DFT results

Crystal; Theory; Minimum adsorbate–surface C–Mo distance [angstrom]; Minimum adsorbate–surface N–Mo distance [angstrom]; Length of the longest C-H bond within the adsorbed species [angstrom]; Longest C–C bond in the adsorbed species [angstrom]; C–N bond distance in the adsorbate [angstrom]
CH2C(CH)N on Mo(111); rev-vdW-DF2; 2.20; 2.15; 1.11; 1.45; 1.41